Calculated properties

Within B3LYP-D4/C-PCM with no outer waters, [VCl2(OH)2(H2O)2]− in water (six-coordinate octahedral, total spin 1) is found to have a highest harmonic wavenumber of 3818 cm-1.

[Al(C6H4O2)3]³⁻(aq) (octahedral, singlet, ligand bound by 6 phenolic O; ligand, in any protonation state: catecholate) was studied in B3LYP-D4/C-PCM with no outer waters, where its highest harmonic wavenumber equals 3181 cm-1.

[WCl(OH)3(H2O)2](aq) (distorted octahedral, spin multiplicity 3) was studied in B3LYP-D4/C-PCM with no outer waters, where its highest harmonic wavenumber equals 3817 cm-1.